DFT results

CH2CH adsorbed on Si-terminated ZrSi2(021) (axes c < a < b)
functional: RPBE//rev-vdW-DF2
remark: the same calculation in rev-vdW-DF2 missed its lab check
formation energy relative to CH$_{4}$(g) and H$_{2}$(g): 2.06 eV

bare Si(100), with buckled dimers (p(2×2)), one impact of a neutral 25 eV Ar atom, incident along the normal, aimed at a point 0.1 Å from the highest Si atom, on a line that passes 0.10 Å from Si at the top and 1.82 Å from Si 1.4 Å below the top, slab at 0 K, at the moment of the greatest force on the projectile
functional: r2SCAN molecular dynamics
remark: one trajectory, not a mean
F$_{projectile}$: 35.2 eV/Å
instantaneous distance of the projectile from the nearest silicon atom: 1.53 Å
depth z of the projectile (z = 0 at the topmost host atom, z > 0 below): -1.21 Å
projectile kinetic energy: 8.02 eV

the reaction CH2* → CH* + H* on N-terminated ε-TaN(10-11)
functional: r2SCAN+rVV10//rev-vdW-DF2
remark: the same calculation in rev-vdW-DF2 missed its lab check
activation barrier relative to the adsorbed reactant: 0.37 eV

pseudomorphic Pd on Mg(0001)
functional: PBEsol
remark: the same calculation in r2SCAN+rVV10 missed its lab check on wetting
layer 1 addition energy per atom, relative to the equilibrium bulk metal (negative: wets): -0.03 eV
formation energy per atom of monolayer 2 relative to the unstrained bulk metal: 0.67 eV
formation energy per atom of monolayer 3 relative to the unstrained bulk metal: 0.31 eV
areal energy cost of depositing the first monolayer from the bulk metal (negative if favorable): -0.05 J m⁻²
E$_{b}$ per atom at 1 ML vs. free atoms (positive = bound): 4.47 eV
energy per film atom to move the first monolayer from on top of the substrate to just below its top layer: -0.94 eV

encounter complex in the gas-phase protolytic reaction of MoOCl$_{4}$ with N$_{2}$H$_{4}$ yielding MoO(NH$_{2}$NH)Cl$_{3}$ and HCl, 2S+1 = 1
functional: PBE0-D3(BJ)//ωB97X-D3(BJ)
remark: not checked against measurements
relative enthalpy at 298 K (vs. separated reactants): -89.2 kJ mol⁻¹

reaction Sc(Cp)* + H* → Sc* + CpH* on Al/Sc-terminated Al3Sc(111)
functional: RPBE//rev-vdW-DF2
remark: this method puts whole depositions too far uphill
energy of reaction with all species adsorbed separately: 2.41 eV

gas-phase reaction Ru(nacnac)2 → Ru(nacnac) + nacnac, nacnac: N,N'-dimethyl-2,4-pentanediiminato
functional: ωB97M-V//PBE0-D3(BJ)
remark: not checked against measurements; a ground state's spin is unsure
BDE at 298 K: 406.7 kJ mol⁻¹
reaction Gibbs energy, Δ$_{r}$G, at T = 298 K and p = 1 bar: 334 kJ mol⁻¹
reaction Gibbs energy, Δ$_{r}$G, at T = 500 K and p = 1 bar: 284 kJ mol⁻¹
reaction Gibbs energy, Δ$_{r}$G, at T = 700 K and p = 1 bar: 234 kJ mol⁻¹

Re single atom + V_S(top) + V_S(bottom), nearest pair, in free-standing 1T-SnS$_{2}$ monolayer, at its landing site
functional: r2SCAN+rVV10
remark: this method missed its lab check
distance from the sheet's mid-plane: 1.08 Å

gas-phase ion-pair formation e⁻ + RuCpMe(CO)2 → RuCp(CO)2⁺ + CH3⁻ + e⁻
functional: B2GP-PLYP-D3(BJ)//ωB97X-D3(BJ)
remark: not checked against measurements
thermochemical threshold E$_{th}$(0 K): 9.36 eV

Ge-Ge bond cleavage by HF in the germanium cluster model Ge(GeH$_{3}$)$_{3}$-GeH$_{3}$ in water, 1 M etchant, +3 explicit H2O, direct reaction, no adduct formed
functional: ωB97M-V/SMD//B3LYP-D4
remark: this method missed its lab check; ωB97M-V's barriers for Ge and SiGe are far above those from measured etch rates
Gibbs free energy of activation ΔG‡ at 25 °C for the greatest climb from the reactants or any previously reached minimum: 175.0 kJ mol⁻¹
log10 of the reaction rate per bond in 1/s from the Eyring equation at 25 °C with 1 M etchant: -17.9
decimal logarithm of the second-order Eyring rate coefficient per bond in dm³ mol⁻¹ s⁻¹ at 25 °C and infinite dilution: -17.9

a-InGaZnO$_{4}$ obtained at a quenching rate of 270 K ps⁻¹, O atom (neighbours Ga at 1.86 Å (which has 4 O), Zn at 1.90 Å (4 O), In at 2.10 Å (4 O); 2.7 Å from the defect) at an O vacancy (charge +1; the missing O was bonded to 2 In and 1 Zn; nearest metals Zn at 1.9 Å, In at 2.2 Å, In at 2.5 Å, Zn at 2.8 Å and Zn at 3.1 Å)
functional: r2SCAN
remark: a learned potential made the glass; this form is never the stable one in HSE06
local s spin magnetization inside the PAW sphere: 0.007 electrons
p-projected spin density integrated over the atomic PAW sphere: 0.055 electrons

zinc blende ZnO with uncompensated vacancies on 6.25% of the O sites, unstrained Zn$_{48}$O$_{45}$ supercell
functional: LDA
remark: not checked against measurements
lattice parameter a: 4.444 Å